Computed values

Formula  Symmetry  Theory  Volume [Å³ per atom]
GaAl2Sb3  I-4m2  PBEsol  29.1